DFT results

r2SCAN+rVV10 predicts that orthorhombic C4H12Si (Pnma) has a shear modulus of 4.0 GPa, a Young's modulus of 9.9 GPa, a Poisson ratio of 0.24, a density of 0.94 g/cm³, a hydrostatic bulk modulus of 6.3 GPa and a universal anisotropy index of 0.20. r2SCAN+rVV10 predicts that orthorhombic In4I3Cl (Cmmm) has a calculated least direct gap with spin-orbit coupling of 0.89 eV.